Simulation summary

formula; symmetry; system; functional; remark; calculated band gap Eg [eV]
Hf6 In2 N1; No. 164; (0001)-oriented surface, 5.1 Å thick layer; HSE06 hybrid DFT; -; 0.0
Cd1 N2 Si1; No. 122; -; HISS+SOC; -; 3.8
CoTeI; C2/m; sheet, 3 layers; DFT-LDA; -; 0.2
Cr1 Ni2; No. 139; (001)-oriented surface, 21.3 Å thick layer; HSE06 hybrid DFT; -; 0.0
Al1 As2 Ga5 P4; No. 8; -; HSE06 hybrid DFT; -; 2.0
Ni1 P1 S1; No. 29; (100)-oriented surface, 10.9 Å thick layer; HSE12s; -; 0.0
Ni9 Ti2 Zr1; No. 166; -; HSE06 hybrid DFT; -; 0.0
Au2 Cs1 P1; No. 63; -; HSE12; -; 1.9
Al3 Cu1 Ni1; No. 160; (11-20)-oriented surface, 6.9 Å thick layer; HSE06 hybrid DFT; -; 0.0
Li8TeSe3O16; P2; -; DD-PBE0; -; 4.9
Nb1 O12 Sn2 Ta3; No. 1; -; AM05; -; 2.0
Ca1 Co2 Sb2; No. 139; (101)-oriented surface, 11.8 Å thick layer; DFT (PBEsol); doubtful; 0.0
Nb1 W4; No. 12; (110)-oriented surface, 4.2 Å thick layer; HSE06 hybrid DFT; -; 0.0
B2 C1 Y1; No. 55; (100)-oriented surface, 13.4 Å thick layer; HSE12s; -; 0.0
MgMn2F6; R-3; (0001) surface, 10.1 Å film; r2SCAN meta-GGA; -; 3.3
As4 Ba1 O16 Sr1 Zr2; No. 12; -; DFT (PBEsol); -; 3.4